Simulation summary

## K<sub>2</sub>PdS<sub>2</sub> (Immm), point defect Sb<sub>Pd</sub>, 1 in 7
DFT-r2SCAN results
lattice constant a: 3.656 Å
lattice constant b: 7.207 Å
lattice constant c: 9.426 Å
mean distance from the doped site to its 4 nearest neighbours: 2.674 Å
change in volume per atom: 2.730 %

## Mg<sub>2</sub>Pt<sub>3</sub>Ga<sub>2</sub> (R-3m), point defect Al<sub>Ga</sub>, 1 in 14
DFT-r2SCAN results
lattice constant a: 4.323 Å
lattice constant c: 21.26 Å
mean distance from the doped site to its 10 nearest neighbours: 2.739 Å
change in volume per atom: -0.023 %